DFT results

At the r2SCAN+rVV10 level, the reaction F* + BF2* → BF3 (ligand's removal by a reducing agent's fragment; following BF3 → BF2* + F*; the grafted B is bonded to two Co of the surface) on bare Co(0001) surface (0.84 nm² slab cell) shows a TS distance between the B and F atoms that become bonded of 1.86 angstrom, a transition-state interatomic distance of the B–Co bond broken in the reaction, smaller of two values of 2.48 angstrom, a transition-state interatomic distance of the B–Co bond broken in the reaction, larger of two values of 2.63 angstrom, a TS bond length r(F–Co), shortest of 3 bonds broken in the reaction of 2.13 angstrom, a TS bond length r(F–Co), longest of 3 bonds broken in the reaction of 2.28 angstrom and a ν$_i$(TS), lower bound of 305 cm⁻¹.